| formula | space group | case | theory | remark | isotropic ²⁹Si hyperfine coupling a [MHz] | axial ²⁹Si hyperfine coupling b (A∥ = a + 2b) [MHz] |
|---|---|---|---|---|---|---|
| diamond cubic Si | Fd-3m | C on Si's site next to interstitial H, charge 0, spin 1/2, about C3v symmetry, nucleus: Si with 1 H at 2.14 Å and 3 Si at 2.31 Å, with the most spin | DFT-HSE06 | the isotropic part lacks core polarization | -119 | -62.2 |